A sheet of In2S3 [Cmc21] (2 layers) was studied in rVV10, where its electron affinity equals 5.51 eV.
A (112̄0)-oriented surface of H₆LiRb₂Rh [P3̄m1, No. 164] (11.8 Å thick film) was studied in HSE, where its separation of the film's two opposite outermost atomic planes equals 10.93 Å and its separation of the closest pair of atoms equals 1.634 Å.
A (100)-oriented surface of La₄SSe₅ [Immm, No. 71] (6.5 Å thick film) was studied in HSE (remark: doubtful), where its work function Φ equals 4.12 eV.
Within r²SCAN, Al₆Co₅ [Immm, No. 71] is found to have an E_f of -0.50 eV per atom.
Within HSE06+D3(BJ), a neutral Hᵢ center in phosphorus [Amm2, No. 38] (relative to the pure elements, supercell of 24 atoms) (remark: doubtful: it includes the strain energy of another functional's geometry) is found to have a defect formation enthalpy ΔHf of 0.83 eV.
Within HSE, a (010)-oriented surface of CuPd₄Sn [C2/m, No. 12] (8.6 Å thick film) is found to have a work function Φ of 4.31 eV.
Within r²SCAN, Ca₄O₅Zn [I4, No. 79] is found to have an average electron effective mass of 0.43 m0.
Within GGA-PBEsol, Hg₂STe₂Zn [I4̄m2, No. 119] is found to have a Voigt–Reuss–Hill shear modulus of 16.76 GPa, a Young's modulus (Voigt–Reuss–Hill average) of 45.20 GPa, a c11 of 78.61 GPa, a c12 of 28.09 GPa, a c13 of 42.54 GPa and a c33 of 63.41 GPa.
Within rev-vdW-DF2, a neutral Ti vacancy in TiRhCo2 [P4/mmm] (32-atom cell, from the pure elements) (remark: doubtful: it includes the strain energy of another functional's geometry) is found to have a defect formation enthalpy ΔHf of 4.42 eV.
A Ni_{Cu} center in CuRh₃Y₂ [R3̄m, No. 166] (1/4 substitution) was studied in optB88-vdW, where its D(E) averaged from about 0.4 eV below to about 0.4 eV above EF equals 0.744 states/eV per atom.
Within GGA-PBEsol, a (100)-oriented surface of Cu₂InSi [P2₁/m, No. 11] (7.9 Å thick film) is found to have a work function Φ of 4.64 eV.
A (110)-oriented surface of FeInRh₂ [Fm3̄m, No. 225] (6.5 Å thick film) was studied in HSE, where its work function Φ equals 4.38 eV.
Within r²SCAN, AlInN₄Y₂ [Pm, No. 6] is found to have a cell parameter a of 5.477 Å, a b-axis length of 3.595 Å and a cell parameter along the c axis of 6.271 Å.
Within GGA-PBEsol, a thin (100)-oriented layer of InNi₂Sn₂ (~9 Å slab cut parallel to {100} of the tetragonal parent structure, with Bi occupying the outermost Sn sites) is found to have a work function Φ of 4.11 eV.
Within r²SCAN, a (101)-oriented surface of AuMg₄Pd₅ [P4/mmm, No. 123] (12.6 Å thick film) is found to have a D(E) averaged from about 0.2 eV below to about 0.2 eV above EF of 0.300 states/eV per atom.
Within GGA-PBEsol, AsPPtRb₄ [C2/m, No. 12] is found to have an E_f of -0.33 eV per atom.
Within HISS, Nb₅Ta₄ [P3̄m1, No. 164] is found to have a calculated energy band gap of 0.00 eV.
Within PBEsol+D3, a Se_{Br} center in Br₂CdCl₂Rb₂ [I4/mmm, No. 139] (1/10 substitution) is found to have a net spin magnetization integrated over the cell of 1 μB and a highest spin moment of any atom of 0.836 μB.
Within HSE, a Mg_{Fe} center in Heusler Fe₂MnSi (1/16 substitution) is found to have a D(E) averaged from about 0.4 eV below to about 0.4 eV above EF of 0.447 states/eV per atom, a spin polarization near EF of -35.10 %, a net spin magnetization integrated over the cell of 58.12 μB and a highest spin moment of any atom of 3.113 μB.
Within HSEsol, a (010)-oriented surface of Sn₂Ti [Fddd, No. 70] (7.3 Å thick film) (remark: doubtful: it includes the strain energy of another functional's geometry) is found to have a surface energy per unit area of 1.14 J/m².
Within r²SCAN, CdCu₃Mg₂Y₃ [Amm2, No. 38] is found to have a crystallographic density Dx of 5.421 g/cm3, an average nearest-neighbour interatomic distance of 2.819 Å, a cell parameter a of 3.946 Å, a b-axis length of 12.90 Å, a cell parameter along the c axis of 7.444 Å and a mean nearest-neighbour (NN) distance of magnesium for a coordination number of 12 of 3.100 Å.
The (11-20) surface of BaNbRhO6 [P312] (10.5 Å film) was studied in LDA (remark: doubtful: it includes the strain energy of another functional's geometry), where its surface energy per unit area equals 0.81 J/m².
A Cd_{Cu} center in CoCuTi₂ [Fm3̄m, No. 225] (1/8 substitution) was studied in LDA (VWN), where its D(E) averaged from about 0.4 eV below to about 0.4 eV above EF equals 1.243 states/eV per atom.
Within r2SCAN+SOC, a (100)-oriented surface of AlCu₂LaMg [I4̄m2, No. 119] (6.2 Å thick film) (remark: doubtful) is found to have a D(E) averaged from about 0.2 eV below to about 0.2 eV above EF of 0.865 states/eV per atom.
Within GGA-PBEsol, a neutral Va_{Cu} center (site 1 of 4) in Cu₉Pd₂Pt [P4/mmm, No. 123] (48 atoms per supercell) is found to have a D(E) averaged from about 0.4 eV below to about 0.4 eV above EF of 0.460 states/eV per atom.
A (110)-oriented surface of GaMg₄Zn [P4/mmm, No. 123] (4.6 Å thick film) was studied in r²SCAN, where its average nearest-neighbour interatomic distance equals 2.746 Å, its separation of the film's two opposite outermost atomic planes equals 2.660 Å and its separation of the closest pair of atoms equals 2.677 Å.
Within r²SCAN, a (101̄1)-oriented surface of CrInO₃ [R3̄, No. 148] (8.6 Å thick film) is found to have a surface energy per unit area of 1.79 J/m².
HfSe₈Ti₃ [P1, No. 1] was studied in MS0 (remark: doubtful), where its average electron effective mass equals 1.39 m0.
A Hg_{Al} center in L12 titanium trialuminide (1/24 substitution) was studied in LDA (remark: doubtful: it includes the strain energy of another functional's geometry), where its substitution energy E_sub equals 0.22 eV.
BeHg3S4 [I-42m] was studied in GGA-PBEsol, where its volume per atom equals 21.9 Å³/atom.
Within HSE, the (010) surface of ScInN2 [Pmma] (8.1 Å film) is found to have a VBM depth below vacuum of 4.05 eV.
Within GGA-PBEsol, a (111)-oriented surface of Pd₃V [Pm3̄m, No. 221] (4.4 Å thick film) (remark: doubtful) is found to have a work function Φ of 5.17 eV.